Ge at the Ga position in wurtzite GaN (charge +1, no free-carrier scattering, 1e20 defects/cm³, averaged over directions) was studied in PBEsol (partly with r2SCAN force constants) + T-matrix and Boltzmann transport (remark: the same calculation in r2SCAN missed its lab check on dopants that give free carriers; the defect's scattering is probably a little low), where its κph at T = 200 K equals 334 W/(m·K), its κph at T = 400 K equals 145 W/(m·K) and its κph at T = 600 K equals 91.6 W/(m·K).

Within PBEsol (partly with r2SCAN force constants) + T-matrix and Boltzmann transport, interstitial F in MgO (space group Fm-3m) (charge -1, no free-carrier scattering, 1e20 defects/cm³) (remark: the same calculation in r2SCAN missed its lab check on dopants that give free carriers; the defect's scattering is probably a little low; may not be converged in the phonon mesh) is found to have a κph at T = 200 K of 48.0 W/(m·K), a κph at T = 400 K of 28.1 W/(m·K) and a κph at T = 600 K of 19.2 W/(m·K).

Bi on Si's site in 3C-SiC (space group F-43m) (charge +1, no free-carrier scattering, 1e20 defects/cm³) was studied in r2SCAN + T-matrix and Boltzmann transport (remark: this method missed its lab check on dopants that give free carriers; the defect's scattering is probably a little low), where its κph at T = 200 K equals 202 W/(m·K), its κph at T = 400 K equals 145 W/(m·K) and its κph at T = 600 K equals 110 W/(m·K).

Within r2SCAN + T-matrix and Boltzmann transport, S at the As position in zinc blende GaAs (space group F-43m, no. 216) (charge +1, no free-carrier scattering, 1e20 defects/cm³) (remark: this method missed its lab check on dopants that give free carriers; the defect's scattering is probably a little low) is found to have a κph at T = 200 K of 55.1 W/(m·K), a κph at T = 400 K of 26.9 W/(m·K) and a κph at T = 600 K of 17.4 W/(m·K).

Fe at the Zn position in ZnInGaO4 (space group R3m, no. 160) (ordered model, charge +1, 5 unpaired electrons, no free-carrier scattering, 1e20 defects/cm³, averaged over directions) was studied in HSE06 (partly with r2SCAN force constants) + T-matrix and Boltzmann transport (remark: the same calculation in r2SCAN missed its lab check on dopants that give free carriers; the defect's scattering is probably a little low; leaves out scattering by the defect's spin or reorientation; the real, disordered material conducts heat much less well), where its κph at T = 200 K equals 41.8 W/(m·K), its κph at T = 400 K equals 17.2 W/(m·K) and its κph at T = 600 K equals 10.8 W/(m·K).

Au on Sn's site in rutile SnO2 (space group P42/mnm) (charge +1, no free-carrier scattering, 1e20 defects/cm³, averaged over directions) was studied in HSE06 (partly with r2SCAN force constants) + T-matrix and Boltzmann transport (remark: the same calculation in r2SCAN missed its lab check on dopants that give free carriers; the defect's scattering is probably a little low), where its κph at T = 200 K equals 63.5 W/(m·K), its κph at T = 400 K equals 29.9 W/(m·K) and its κph at T = 600 K equals 19.5 W/(m·K).

Within PBEsol (partly with r2SCAN force constants) + T-matrix and Boltzmann transport, Ta at the Al position in wurtzite AlN (space group P63mc, no. 186) (charge +2, no free-carrier scattering, 1e20 defects/cm³, averaged over directions) (remark: the same calculation in r2SCAN missed its lab check on dopants that give free carriers; the defect's scattering is probably a little low) is found to have a κph at T = 200 K of 118 W/(m·K), a κph at T = 400 K of 79.8 W/(m·K) and a κph at T = 600 K of 60.3 W/(m·K).

Mo on Al's site in alpha-Al2O3 (space group R-3c) (charge +3, no free-carrier scattering, 1e20 defects/cm³, averaged over directions) was studied in PBEsol (partly with r2SCAN force constants) + T-matrix and Boltzmann transport (remark: the same calculation in r2SCAN missed its lab check on dopants that give free carriers; the defect's scattering is probably a little low; may not be converged in the phonon mesh), where its κph at T = 200 K equals 38.0 W/(m·K), its κph at T = 400 K equals 18.7 W/(m·K) and its κph at T = 600 K equals 13.1 W/(m·K).

S on Ge's site in diamond-cubic Ge (space group Fd-3m) (charge +1, 1 unpaired electron, no free-carrier scattering, 1e20 defects/cm³) was studied in PBEsol (partly with r2SCAN force constants) + T-matrix and Boltzmann transport (remark: the same calculation in r2SCAN missed its lab check on dopants that give free carriers; leaves out scattering by the defect's spin or reorientation; from a small supercell, whose images affect the defect strongly; the host's gap nearly or wholly closes in this functional; sensitive to a small gap between the defect's levels), where its κph at T = 200 K equals 45.9 W/(m·K), its κph at T = 400 K equals 25.6 W/(m·K) and its κph at T = 600 K equals 17.4 W/(m·K).

Within r2SCAN + T-matrix and Boltzmann transport, interstitial H in beta-Ga2O3 (space group C2/m) (charge +1, no free-carrier scattering, 1e20 defects/cm³, averaged over directions) (remark: this method missed its lab check on dopants that give free carriers; the defect's scattering is probably a little low) is found to have a κph at T = 200 K of 28.7 W/(m·K), a κph at T = 400 K of 12.8 W/(m·K) and a κph at T = 600 K of 8.33 W/(m·K).

A F interstitial in cubic diamond (C) (neutral, 1 unpaired electron, 1e20 defects/cm³) was studied in HSE06 (partly with r2SCAN force constants) + T-matrix and Boltzmann transport (remark: the same calculation in r2SCAN missed its lab check; leaves out scattering by the defect's spin or reorientation; from a small supercell, whose images affect the defect strongly; rough, as an atom is too loosely held to be harmonic), where its κph at T = 200 K equals 1210 W/(m·K), its κph at T = 400 K equals 752 W/(m·K) and its κph at T = 600 K equals 591 W/(m·K).

Within HSE06 (partly with r2SCAN force constants) + T-matrix and Boltzmann transport, a Zn interstitial in cubic BAs (charge +2, no free-carrier scattering, 1e20 defects/cm³) (remark: the same calculation in r2SCAN missed its lab check on dopants that give free carriers) is found to have a κph at T = 200 K of 195 W/(m·K), a κph at T = 400 K of 112 W/(m·K) and a κph at T = 600 K of 88.1 W/(m·K).

Within PBEsol (partly with r2SCAN force constants) + T-matrix and Boltzmann transport, a H interstitial in zinc blende Ge0.5Si0.5 (space group F-43m, no. 216) (ordered model, charge -1, no free-carrier scattering, 1e20 defects/cm³) (remark: the same calculation in r2SCAN missed its lab check on dopants that give free carriers; from a small supercell, whose images affect the defect strongly; the real, disordered material conducts heat much less well) is found to have a κph at T = 200 K of 101 W/(m·K), a κph at T = 400 K of 53.4 W/(m·K) and a κph at T = 600 K of 36.7 W/(m·K).